Task: estimate the DFT (PBEsol) result for Ni8B3C [P422] (remark: doubtful: the cell and its end members may not have kept one structure).
Answer: mixing energy relative to Ni2B and Ni2C in the I4/mcm structure -2.410 meV/atom